## VPd2/ZnS(001) interface
r2SCAN results
interface energy: 1.01 J/m²

## a-Zn0.6Si0.4O1.4 gate dielectric on GaN
r²SCAN with hybrid band edges results
remark: a learned potential made the glass; this method failed a lab check: barrier for electrons
electron barrier: 1.515 eV